Computed values

r2SCAN+D3(BJ) run on Hf3Zr2S5Te5 [P3m1], substitutional Sc impurity at the Zr site (site 1 of 2), 16.7% Sc doping finished: cell length a = 3.787 angstrom, unit-cell edge length c = 31.85 angstrom, ⟨d⟩ from the doped site to its 3 NNs = 2.552 angstrom, lattice volume change on a per-atom basis = -0.124 %
PBEsol run on alpha-CsHF2 [I4/mcm] finished: cell length a = 6.111 angstrom, unit-cell edge length c = 7.692 angstrom; vs experiment: a = 6.14, c = 7.84 Å (α, 313 K)